HSE06@PBE gives HfSiC2 [P6_3mc] (at 7.5 GPa) a calculated electronic band gap of 1.72 eV. DFT (PBEsol) predicts that Sr2ZrNbO6 [Amm2] (at 2 GPa) (remark: doubtful) has a density of states within about 0.2 eV of the Fermi energy of 0.209 states/eV per atom.